First-principles data

formula  space group  system  functional  result
YPt4In4  P63/mmc  -  DFT (r2SCAN)  net magnetic moment μ 0.0 Bohr magnetons per atom
Hf3Pd5  P4/mmm  -  DFT (r2SCAN)  net magnetic moment μ 0.0 Bohr magnetons per atom
YZr3O  Pm-3m  (100) surface  DFT (r2SCAN)  surface energy σ 1.2 J/m2
Tl3BiTe  P21/m  -  r2SCAN+rVV10  cell volume per atom 34 Å³/atom
Co3Ru  Pm-3m  -  DFT (r2SCAN)  cell volume per atom 12 Å³/atom
BaSiN2  Cmce  -  DFT (r2SCAN)  low-frequency dielectric constant 15
YPt2Si(101) surface  Pnma  -  DFT (r2SCAN)  electron work function 3.0 eV
NbCu2  Immm  -  DFT (r2SCAN)  cell volume per atom 14 Å³/atom
Y20CoSi11  Amm2  -  DFT (r2SCAN)  cell volume per atom 25 Å³/atom
ordered Ge0.5Si0.5O2(01-12) surface  P3121  -  DFT (r2SCAN)  ionization energy 8.3 eV
LiMnVO4  Cmcm  -  DFT (r2SCAN)  compression modulus 101 GPa
CaPd4Sn2(211) surface  P42/mnm  slab: large  RPBE  E_ad of O using RPBE -0.14 eV